We ran HSE06+D3 on Sr2CdGe2OS6 (P-421m) and found that its calculated minimum vertical gap between the valence and conduction bands is 3.80 eV. Experimentally, it has a band gap of 3.62 eV (tetragonal).